A surface Ru atom (bonded to 9 Ru, and to 2 C and Hf of the adsorbate; 0.1 Å above the adsorbate-free surface's top heavy atom) beside intact adsorbed HfCp2Me2 on clean Ru(0001) (coverage 0.99 per nm²) was studied in r2SCAN+rVV10 (remark: partly dissociated, with a bond stretched by over 18%), where its shortest bond length Ru-Ru equals 2.62 Å, its longest bond length Ru-Ru equals 2.77 Å, its shortest bond length Ru-C (to the adsorbate) equals 2.33 Å, its longest bond length Ru-C (to the adsorbate) equals 2.45 Å and its bond length Ru-Hf (to the adsorbate) equals 3.35 Å.